Task: estimate the DFT-PBEsol result for CsPdPb (P21/m).
Answer: E_form -0.26 eV atom⁻¹

Q: What does DFT-r2SCAN give for α-sodium hydroxide (Cmcm)?
A: The D_calc is 2.09 g/cm3 and the formation energy ΔEcp relative to the most competing phases is 9 meV per atom.
Experiment gives it a density of 2.03 g/cm³.

Q: What does DFT-HSE06 give for orthorhombic CsClF2 (Pnma)?
A: The average volume per atom is 25.2 A^3/atom.

Q: What does r²SCAN+rVV10 give for NaCl-type thorium monocarbide?
A: The total magnetic moment per atom is 0.00 μB per atom.

Q: What does r²SCAN+D4, averaged at 300 K give for WS4 (C2)?
A: The avg. mh* is 1.69 m_e.

Task: estimate the r²SCAN+rVV10 result for monoclinic LiSiHF6 (C2/c).
Answer: E_form -2.99 eV atom⁻¹

Q: What does r²SCAN, of the electrons alone, at long wavelengths give for tetragonal Mg2NaRbF6 (I4mm)?
A: The refraction index is 1.416 and the birefringence δ is 0.001.

Q: What does DFT-r2SCAN give for orthorhombic RhNbSb (Pnma)?
A: The site magnetic moment (max.) is 0.46 μB, the saturation magnetisation μ_0M_s is 0.00 T, the spin polarization ratio at the Fermi energy (absolute value) is 0.0 % and the energy change from FM to the most stable non-FM ordering is -11 meV per magnetic atom.

Task: estimate the HSE06, on the structure from r²SCAN+rVV10 result for monoclinic sodium aluminum fluoride (P21/c).
Answer: electronic contribution to the relative permittivity at the HSE06 level 1.81

Task: estimate the anisotropic Eliashberg theory in r²SCAN result for cubic Rh2YLu (Fm-3m).
Answer: anisotropic Eliashberg Tc (r2SCAN) 0.0 K

Task: estimate the r²SCAN+rVV10 result for orthorhombic K4S3Cl2 (Cmc21).
Answer: D_calc 2.11 g/cm3 and formation energy ΔEcp relative to the most competing phases 23 meV per atom

Q: What does AMSET (r²SCAN's bands fitted to HSE06's, with spin-orbit coupling) give for tetragonal ordered Hg0.2Zn0.8Te (I-4) (temperature: 300, bands: hse06, carriers: electrons, doping: 19)?
A: The thermoelectric power from AMSET for 10¹⁹ electrons/cm³ at 300 K is -79 μV/K.